{"formula": "a single Al adatom on W(110) under 3% of biaxial tension", "xc": "r2SCAN+rVV10", "closest W separation at the energetically most favourable adsorption site [Å]": 2.55, "had at the global-minimum site (zero at the clean surface's outermost atom) [Å]": 1.86, "Bader charge q in the most favorable site [e]": 0.76, "abs(ms) of the adatom from Hirshfeld partitioning, lowest-energy adsorption site [μ_B]": 0.00}